{"compound": "(101) surface of α-cristobalite SiO2 with an areal chlorine density of 4.9 nm⁻²", "system": "reaction Mo(CO)6 → Mo(CO)5* + CO, 1.63 nm² surface unit cell", "method": "r2SCAN+rVV10", "d(Mo–Cl) of the new bond in the product [Å]": 2.69}